DFT results

a-HfO₂ with OH at 6.7 per nm², then fluorine-substituted (F for OH, 0.8 per nm²), recoil ejection of HfF from the surface, E_recoil = 15.4 eV applied to HfF as a whole along the outward surface normal, 6 Hf-O surface bonds, Hf 1.67 Å below the topmost atom, 1.19 nm² cell, 0 K, single trajectory, desorbing fragment = kicked atoms and any ligands dragged along, minus those lost by r2SCAN molecular dynamics (remark: may be off, as the trajectory didn't conserve energy well; a learned potential made the glass) => rise of the departing fragment (at 13.3 fs) 0.50 Å, rise of the departing fragment (at 28.3 fs) 1.02 Å, rise of the departing fragment (at 44.8 fs) 1.52 Å, rise of the departing fragment (at 64.3 fs) 2.04 Å, rise of the departing fragment (at 82.3 fs) 2.51 Å, rise of the departing fragment (at 107.8 fs) 3.02 Å